DFT results

Within r2SCAN on HSE06 geometries, O-site F paired with Si-site Al (F_O–Al_Si) in disilicon dinitride oxide [Cmc21, orthorhombic] (charge -1, spin 1/2, about C1 symmetry, nucleus: F with 1 Al at 1.84 Å and 1 Si at 1.93 Å, part of the defect, 1.93 Å from the atom with the most spin) (remark: this charge is never the stable one; in a test radical the isotropic part was over 25% off the all-electron value) is found to have an isotropic ¹⁹F hyperfine coupling constant of 959 MHz and a ¹⁹F axial hyperfine parameter (A∥ − a_iso)/2 of 245 MHz.

Hf-site Si paired with O-site F (Si_Hf–F_O) in ferroelectric orthorhombic hafnia (charge 0, spin 1/2, on the O site with 3 Hf at a mean 2.10 Å, about C1 symmetry, nucleus: F with 2 Hf at 2.07 to 2.17 Å, part of the defect, 2.63 Å from the atom with the most spin) was studied in r2SCAN on HSE06 geometries (remark: this charge is never the stable one; the electron may be partly the host's own; in a test radical the isotropic part was over 25% off the all-electron value), where its isotropic ¹⁹F hyperfine coupling constant equals 253 MHz and its ¹⁹F axial hyperfine parameter (A∥ − a_iso)/2 equals 30.4 MHz.

Within DD-PBE0 on HSE06 geometries, a F interstitial defect paired with Zn-site Li (F_i–Li_Zn) in IGZO [P2/m, monoclinic] (Ga and Zn ordered in rows, charge -1, spin 1/2, about C1 symmetry, nucleus: F with 1 Li at 1.80 Å, 1 Ga at 1.87 Å and 1 Zn at 2.13 Å, part of the defect, 2.19 Å from the atom with the most spin) is found to have an isotropic ¹⁹F hyperfine coupling constant of 120 MHz, a ¹⁹F axial hyperfine parameter (A∥ − a_iso)/2 of 131 MHz and an atomic spin population (Voronoi partitioning) of 0.061 electrons.

Within HSE06 hybrid DFT, a F interstitial defect paired with O-site N (F_i–N_O) in baddeleyite (zirconium dioxide) (charge -1, spin 1/2, on the O site with 3 Zr at a mean 2.09 Å, about C1 symmetry, nucleus: F with 1 N at 2.16 Å, 3 Zr at 2.23 to 2.54 Å and 3 O at 2.36 to 2.47 Å, part of the defect, 2.16 Å from the atom with the most spin) (remark: this charge is never the stable one; in a test radical the isotropic part was over 25% off the all-electron value) is found to have an isotropic ¹⁹F hyperfine coupling constant of 525 MHz and a ¹⁹F axial hyperfine parameter (A∥ − a_iso)/2 of 145 MHz.